Computed values

r²SCAN on r²SCAN+rVV10 geometries run on bare Mo(110) surface, surface Mo atom (bonded to 10 Mo, and to Cl and Al of the adsorbate; 0.1 Å above the adsorbate-free surface's top heavy atom) beside intact adsorbed AlCl3, coverage 0.89 × 10¹⁴ cm⁻² (remark: at best metastable, as a reacted form is lower) finished: Bader charge of Mo (ground state) = 0.17 e, Bader charge of Mo (with the core hole, counting its charge) = -0.27 e
rev-vdW-DF2 run on Ru(CO)3 adsorbed on Ru(10-11) (remark: a ligand is bound by another atom than usual) finished: shortest bond from adsorbate Ru to surface Ru = 2.60 Å, shortest bond from adsorbate C to surface Ru = 2.03 Å, shortest bond from adsorbate O to surface Ru = 2.24 Å, Ru-O bond length within the adsorbate = 2.33 Å, longest C-O bond length within the adsorbate = 1.31 Å, longest Ru-C bond length within the adsorbate = 2.06 Å
DD-r²SCAN run on 4H-silicon carbide, P–vacancy defect pair (PSi–VC), global-minimum configuration found for each charge state (remark: not checked against measurements) finished: lowest principal value of the elastic dipole (positive if it expands the crystal) (charge -1, Fermi level at the valence band top) = -22.8 eV, middle principal value of the elastic dipole (positive if it expands the crystal) (charge -1, Fermi level at the valence band top) = 3.7 eV, highest principal value of the elastic dipole (positive if it expands the crystal) (charge -1, Fermi level at the valence band top) = 10.2 eV
rev-vdW-DF2//r²SCAN+rVV10 run on rearranged bare β-Ga2O3(010) after HF adsorption to a coverage of 10.2 nm⁻², removal of one surface atom as H2O(g), cell area 1.37 nm² (remark: not checked against measurements; a rebuilt layer, which a real surface needn't reach; an upper bound) finished: removal energy (at the easiest site found, with any ligands taken from the surface) = 1.34 eV
rev-vdW-DF2//r²SCAN+rVV10 run on HfF4(100), ligand transfer F* + Hhfac → hfac* + HF, which hands hfac to a top Hf atom (originally bonded to 6 F), cell area 1.52 nm² (remark: not checked against measurements) finished: adsorption energy before reaction (negative if bound) = -1.11 eV, reaction energy (from the separated reactants to the separated products) = -0.45 eV, reaction energy (from the separated reactants to the adsorbed products, before desorption) = -0.84 eV, desorption energy of the gaseous product = 0.39 eV
r²SCAN+rVV10 run on wurtzite AlN with Mg on 8.33% of the cation sites and Ti on 8.33% of the cation sites, (0001) film at +3% biaxial strain, one quasi-random Al40Mg4Ti4N48 cell, single domain (remark: this method missed its lab check) finished: piezoelectric constant d33,f of a clamped film (along its normal) = 12.34 pm/V
r²SCAN+rVV10//rev-vdW-DF2 run on CCHCHC(C)O(a) → CHCHC(a) + CCO(a) on the rhodium (211) surface (remark: the same calculation in rev-vdW-DF2 missed its lab check; the slab's lower magnetic state isn't used) finished: activation barrier from the adsorbed reactant = 1.24 eV
collision-limit rate theory on PW6B95-D3(BJ)//ωB97X-D3(BJ) run on ligand redistribution Nb(CH3)3Cl2(g) + Al(CH3)3(g) → Nb(CH3)4Cl(g) + Al(CH3)2Cl(g) (remark: not checked against measurements; no saddle was found, and the real rate may be far lower; a second search found a slower path, over a saddle) finished: log10 of an upper bound on the rate constant in cm³ molecule⁻¹ s⁻¹ (100 °C, high-pressure limit) = -12.3, log10 of an upper bound on the rate constant in cm³ molecule⁻¹ s⁻¹ (200 °C, high-pressure limit) = -11.6, log10 of an upper bound on the rate constant in cm³ molecule⁻¹ s⁻¹ (300 °C, high-pressure limit) = -11.1, log10 of an upper bound on the rate constant in cm³ molecule⁻¹ s⁻¹ (400 °C, high-pressure limit) = -10.8
rev-vdW-DF2 run on CH2 adsorbed on silicon-terminated CoSi2(111) after deposition of 16.1 at./nm² of silicon, A = 1.12 nm² (remark: this method missed its lab check on clean surfaces) finished: formation energy (against CH4(g) and H2(g)) = 1.40 eV, change in adsorption energy from the clean surface (positive if weaker) = 0.61 eV
HSE06//r²SCAN+rVV10 run on HF-covered Ge(100), 4.7 molecules/nm² adsorbed on the clean p(2×2) buckled-dimer reconstruction, cell area 1.28 nm² (remark: a rebuilt layer, which a real surface needn't reach; r2SCAN+rVV10 missed its lab check on level shifts) finished: highest occupied level of the slab (relative to vacuum) = -5.76 eV, lowest unoccupied level of the slab (relative to vacuum) = -3.90 eV
r²SCAN run on beta-Si3N4 (space group P63/m), interstitial Cr finished: distance from the Cr atom to its nearest neighbour, N (charge +3) = 2.30 Å, distance from the Cr atom to its nearest neighbour, N (charge +2) = 2.33 Å
r²SCAN run on interstitial Cl in non-crystalline InGaZnO4, charge -1, as a chloride ion, with Cl bonded to In at 2.47 Å, In at 2.68 Å, Zn at 2.70 Å, In at 2.82 Å (remark: a learned potential made the glass) finished: highest harmonic wavenumber of the defect's atoms, with the host held = 283 cm-1, Bader charge of that Cl = -0.66 e
transition-state theory on ωB97M-V//r²SCAN+rVV10 run on methylated a-SiO2 representing SiOCH, with surface densities of 2.8 nm⁻² for Si-CH3 and 1.4 nm⁻² for OH, tricarbonyl(trimethylenemethane)ruthenium adsorbed on a full inhibitor layer of butyltrihydroxysilane (bound by Si(nBu)(OH)3 → SiC4H11O3* + H*; 2.8 per nm²), supercell area of 1.45 nm² (remark: not checked against measurements; one patch of a glass that a learned potential made; the slab may have a lower form; with estimated vibrations) finished: Arrhenius activation energy of molecular desorption (250 °C) = 0.56 eV, log10 of the rate constant of molecular desorption in s⁻¹ (150 °C) = 10.8, log10 of the rate constant of molecular desorption in s⁻¹ (250 °C) = 12.1, log10 of the rate constant of molecular desorption in s⁻¹ (350 °C) = 13.0
r²SCAN+rVV10 run on pristine Co(0001), reaction SiMe2(NMe2)2 → C6H17N2Si* + H* (by C-H scission; SiMe2(NMe2)2 = bis(dimethylamino)dimethylsilane), supercell area of 0.84 nm² (remark: not checked against measurements) finished: reaction energy (from the separated reactants to the adsorbed products, with the surface annealed) = -1.62 eV
rev-vdW-DF2 on r²SCAN+rVV10 geometries run on carbon-doped oxide (SiCOH) with one CH3 per Si (amorphous Si22C22O33H66 model), one CO molecule (remark: not checked against measurements; the glass is a bond-switching model; may be too low, as a cell with no path isn't counted; in some cells a lower path may be missing, or the top is approximate, as no saddle converged, or what the saddle joins is unconfirmed) finished: barrier to permeation (highest point of the easiest path through the glass, relative to the free gas, median over 4 cells) = 0.23 eV, barrier to diffusion (highest point of the easiest path through the glass, relative to the lowest site, median over 4 cells) = 0.45 eV
ωB97M-V//ωB97X-D3(BJ) run on gaseous IrCp(NMe3), name: (cyclopentadienyl)(trimethylamine)iridium (remark: not checked against measurements) finished: vertical ionization energy = 5.60 eV, adiabatic ionization energy (the cation is rearranged) = 5.28 eV, adiabatic electron affinity (the anion is rearranged) = 0.10 eV, anion vertical detachment energy (the anion is rearranged) = 0.67 eV
r²SCAN run on polar orthorhombic (Pca21) Hf0.5Zr0.5O2 with Y on 6.25% of the cation sites and compensating vacancies on 1.56% of the O sites, clamped to the polar phase's (111) plane at +2% biaxial strain, in its own lowest orientation, one quasi-random Hf15Zr15Y2O63 cell (remark: not checked against measurements) finished: energy relative to the polar Pca21 film = 0.0 meV per formula unit
harmonic transition-state theory on optB88-vdW//rev-vdW-DF2 run on the reaction (Cp)* → CHCHCHCHCH* on Ni-terminated δ-Ni2Si(100) (axes b < a < c) (remark: the same calculation in rev-vdW-DF2 missed its lab check on barriers) finished: log10 of the forward rate constant in s⁻¹ (200 °C) = 0.7, log10 of the forward rate constant in s⁻¹ (300 °C) = 2.7, log10 of the forward rate constant in s⁻¹ (400 °C) = 4.1, log10 of the backward rate constant in s⁻¹ (300 °C) = 10.9
LC-ωPBE-D3(BJ)/SMD//B3LYP-D4 run on hydrolytic cleavage in water, aided by HF, of the silicon–fluorine bond of fluorinated SiO2 modeled as a Si(OSiH3)2(OH)–F cluster, 1 M etchant, 3 more waters treated explicitly, associative channel (remark: this method missed its lab check; in ωB97M-V/SMD it lies below a neighboring minimum, so is no barrier from that side) finished: Gibbs energy of the second transition state relative to the separated reactants (H transfer, 25 °C) = 57.0 kJ/mol
r²SCAN run on amorphous indium gallium zinc oxide with an atomic ratio of In:Ga:Zn = 1:1:2, Zn atom (neighbours O at 1.98, 1.99, 2.03, 2.05 and 2.29 Å; nearest metal Ga at 2.81 Å), defect-free quenched configuration #1 (remark: not checked against measurements; a learned potential made the glass) finished: initial-state Zn 1s binding-energy shift (relative to its element's mean in the defect-free film) = -0.11 eV
LAK + Boltzmann transport with a constant mean free path run on orthorhombic MoNi3 (space group Pmmn), relaxed using the r2SCAN functional, a the shortest axis and b the longest (remark: the same calculation in r2SCAN missed its lab check; a component's sign depends on the scattering that is assumed; so anisotropic that a polycrystal's value can lie far from the mean) finished: ordinary weak-field Hall coefficient at 295 K (negative if electron-like) (field along a) = 0.366 ×10⁻¹⁰ m³/C, ordinary weak-field Hall coefficient at 295 K (negative if electron-like) (field along b) = 1.50 ×10⁻¹⁰ m³/C, ordinary weak-field Hall coefficient at 295 K (negative if electron-like) (field along c) = -0.067 ×10⁻¹⁰ m³/C, ordinary weak-field Hall coefficient at 295 K (negative if electron-like) (averaged over directions) = 0.600 ×10⁻¹⁰ m³/C
PBEsol run on cubic trimolybdenum silicide (Mo3Si) (space group Pm-3n), Ge at the Si position (GeSi) (remark: not checked against measurements) finished: formation energy relative to that of Ge's most stable site (extreme Mo-rich limit, where a native defect costs no energy) = 0.00 eV, formation energy relative to that of Ge's most stable site (extreme Si-rich limit, where a native defect costs no energy) = 0.00 eV, formation energy relative to that of Ge's most stable site (chemical potentials midway between their two extremes) = 0.00 eV
scalar-relativistic MP2 run on isolated neutral Mo–Te atom pair, lowest state found, impact parameter b = 0, vs. E_cm (remark: not checked against measurements) finished: distance of closest approach (at 1000 eV) = 0.707 Å, distance of closest approach (at 3000 eV) = 0.507 Å
PBE0-D3(BJ) run on gaseous SnCl3Br finished: dipole moment = 0.56 D, HOMO energy = -9.29 eV, calculated HOMO-LUMO gap = 6.03 eV, zero-point energy = 11.7 kJ/mol, standard entropy at 298 K = 385 J/(mol K), harmonic wavenumber of the strongest infrared band = 399 cm-1